First-principles data

Within PBEsol, Pt6SiGe2 (P-6) is found to have a mean density of states in a window of roughly ±0.4 eV centred on E_F of 0.212 states/eV per atom.